First-principles data

GaYSc8N10 (#10) | HSE06 hybrid DFT (remark: doubtful: it includes the strain energy of another functional's geometry) | ΔE_mix vs. R-3m Sc4GaN5 and R-3m Sc4YN5 19.80 meV/atom